[DFT (r2SCAN)] tetragonal Ni2PtS [I4/mmm, #139]: bulk modulus = 51 GPa
[DFT (r2SCAN)] cubic InNY3 [Pm-3m, #221]: bulk modulus = 92 GPa